1. CoIr2Pd2 in P-3m1: DFT (r2SCAN) magnetic moment 0.60 μB per atom
2. Rb4MnTeCl4 in Cm, #8: r2SCAN+rVV10 magnetic moment 0.00 μB per atom